DFT results

At the rev-vdW-DF2 level, MnSn(CO)$_{5}$Cl$_{3}$ as a crystalline solid (molecular solid crystallizing in P21/c, primitive cell containing 8 formula units) (remark: this method missed its lab check on differences between like compounds; melting and decomposition are ignored; this method overstates metal-organics' vapor pressures, on average over tenfold; a very soft mode may overstate the entropy and pressure; this functional's sublimation energies depend on the pseudopotentials) shows a log10 of the vapor pressure in Pa (25 °C) of 0.1, a log10 of the vapor pressure in Pa (75 °C) of 2.4, a log10 of the vapor pressure in Pa (125 °C) of 4.2 and a sublimation temperature at a vapor pressure of 1 Torr of 341 K. At the rev-vdW-DF2 level, solid Cu3(C5HF6N2)3 (C5HF6N2 has SMILES FC(F)(F)c1cc(C(F)(F)F)[n-]n1) (molecular solid crystallizing in P-1, primitive cell containing 2 formula units) (remark: this method missed its lab check on differences between like compounds; melting and decomposition are ignored; this method overstates metal-organics' vapor pressures, on average over tenfold; a very soft mode may overstate the entropy and pressure; this functional's sublimation energies depend on the pseudopotentials) shows a log10 of the vapor pressure in Pa (125 °C) of 0.4, a log10 of the vapor pressure in Pa (175 °C) of 2.5 and a log10 of the vapor pressure in Pa (225 °C) of 4.2.